First-principles data

Bi4Ga2S9 in No. 165; perturbation theory (r2SCAN); electronic relative permittivity ε_el provided to AMSET: 11.5
Al2Ge2O7 in No. 15; perturbation theory (r2SCAN); electronic relative permittivity ε_el provided to AMSET: 3.0
Ag2Ga2Te3S in No. 5; perturbation theory (r2SCAN); electronic relative permittivity ε_el provided to AMSET: 9.0
MgZn2Se3 in Imm2; perturbation theory (r2SCAN); electronic relative permittivity ε_el provided to AMSET: 5.6
CdIn2GeN4 in No. 121; perturbation theory (r2SCAN); electronic relative permittivity ε_el provided to AMSET: 7.8
cubic HfW2O8; perturbation theory (r2SCAN); electronic relative permittivity ε_el provided to AMSET: 3.3
Ga4SnSe7 in No. 7; perturbation theory (r2SCAN); electronic relative permittivity ε_el provided to AMSET: 6.8
BaLaGa3O7 in No. 35; perturbation theory (r2SCAN); electronic relative permittivity ε_el provided to AMSET: 3.5